Calculated properties

We ran HSE12s on MgBaB₂O₅ in C2 ((100)-plane biaxial strain: +0.5%) (remark: without LO-TO splitting) and found that its highest zone-center phonon frequency is 1424 cm-1.

We ran r2SCAN on ordered Ga₀.₄Al₀.₆As in Cm (at 2 GPa) and found that its volume is 22.3 Å³/atom.

When Sb₂Se₂Te in R3m (-1% axial strain in the [0001] direction) is calculated with rVV10 (remark: without LO-TO splitting), the highest zone-center phonon frequency is 177 cm-1.

We ran PBEsol on LuBiO4 in C2/c and found that its volume is 12.6 Å³/atom.

When HfCdCu₂Se₂Te₂ in Fmm2 ((001)-plane biaxial strain: +1%) is calculated with HISS, the calculated band gap is 1.93 eV.

When MgMn3Se3Te in P3m1 is calculated with r2SCAN (remark: not the ground state), the volume is 27.5 Å³/atom.

We ran revTPSS on AgLaSb in P6̄m2 (remark: doubtful: it includes the strain energy of another functional's geometry) and found that its formation energy is -0.76 eV/atom.

When Hg2Mg3S4Se in R3m is calculated with r2SCAN, the hole mass (harmonic mean over directions) is 0.314 m_e.